Calculated properties

At the spin-polarized r2SCAN+rVV10 on geometries relaxed without spin level, a shorted MFM stack of CoAl(110)/o-ZrO2(001) (Pca21)/CoAl(110) (8 cation planes thick, CsCl-type CoAl strained to fit the film, abrupt single-domain model, polarization counted from cubic fluorite) (remark: the same calculation in r2SCAN+rVV10 missed its lab check; the electrode is strained by up to 6.5%; sensitive to spin; includes any change in the interface's bonding) shows a change in the electron barrier on polarization switching (pointing away from the electrode minus toward it) of -0.88 eV.
At the r2SCAN ΔSCF level, a Ga atom (with a share of the trapped electrons; neighbours O at 1.88, 1.88 and 1.92 Å; nearest metal Ga at 2.48 Å; 4.72 Å from the defect) at an O vacancy holding one H (charge -1; as H on metal; the missing O was bonded to 2 Ga and 1 Zn; nearest metals Ga at 1.9 Å, Zn at 1.9 Å, Ga at 2.4 Å, Zn at 3.2 Å and Ga at 3.3 Å) in amorphous Ga-Zn-O with Ga:Zn = 1:1 (remark: not checked against measurements; a learned potential made the glass; metals trap two of the electrons, and in HSE06 such forms are almost never as stable as charge +1; without the cell's charged background, about 0.2 eV higher per unit of positive charge) shows a core-level Ga 2p binding-energy shift (relative to its element's mean in the defect-free film) of -0.75 eV.
According to rev-vdW-DF2, AlHCl* → AlCl* + H* on Ir(111) (remark: this method puts whole depositions too far uphill; a bond is so stretched that an adsorbate may be little more than its pieces) has a reaction energy (each species adsorbed separately) of 0.08 eV.
According to ωB97M-V//r2SCAN+rVV10, AlN(0001) with NH2 on three of every four top Al atoms and NH3 on the fourth, with adsorbed HCOOH (coverage 1.00 per nm², intact) (remark: not checked against measurements; the slab has an unscreened polarization field; at best metastable, as a reacted form is lower in r2SCAN+rVV10) has an adsorption energy (negative if bound) of -0.56 eV.
According to r2SCAN, a Zn atom (bonded to 4 O; to 5 O without the defect; 2.29 Å from the defect) at an O vacancy holding two H (charge 0; as two H on metals; the missing O was bonded to 2 Ga and 2 Zn; nearest metals Zn at 1.8 Å, Ga at 2.0 Å, Ga at 2.1 Å, Zn at 2.3 Å and Ga at 3.3 Å) in amorphous Ga-Zn oxide (Ga:Zn = 5:1) (remark: not checked against measurements; a learned potential made the glass; with the core hole its sign may differ) has an initial-state Zn 1s binding-energy shift (relative to its element's mean in the defect-free film) of 0.24 eV and an initial-state Zn 1s binding-energy shift (relative to the same atom without the defect) of 0.28 eV.
At the RPBE ΔSCF on r2SCAN+rVV10 geometries level, an O atom (in CO; bonded to C, and to W of the surface) of the adsorbed product of the step CoCp(CO)2 → Co(C5H5)(CO)* + CO* on pristine W(110) (coverage 0.88 per nm²) (remark: not checked against measurements; the product may have lower forms) shows a core-level O 1s binding-energy shift (relative to O bonded to C in gaseous CoCp(CO)2, after adding the adsorbate-free surface's work function) of -3.18 eV.
At the RPBE level, nitrogen atom bound to the bare tantalum(110) surface (coverage 0.81 per nm²) (remark: the same calculation in r2SCAN+rVV10 missed its lab check) shows an adsorption energy (negative if bound) of -7.75 eV and an adsorption energy (against half a free N2 molecule) of -2.68 eV.
According to harmonic transition-state theory on RPBE//rev-vdW-DF2, the reaction Ta(N(CH3)2)2(NH2)* → Ta(N(CH3)2)(NH2)* + N(CH3)2* on N-terminated ε-TaN(10-11) has a log10 of the forward rate constant in s⁻¹ (200 °C) of 6.6, a log10 of the forward rate constant in s⁻¹ (300 °C) of 7.6, a log10 of the forward rate constant in s⁻¹ (400 °C) of 8.4 and a log10 of the backward rate constant in s⁻¹ (300 °C, per site at unit coverages) of 5.7.